Cs3TeO4F (I4/mcm) by hybrid DFT (HSE06) -> calculated minimum direct band gap 5.065 eV
MgHfTe2 (P63/mmc) by DFT (r2SCAN) -> B_0 71 GPa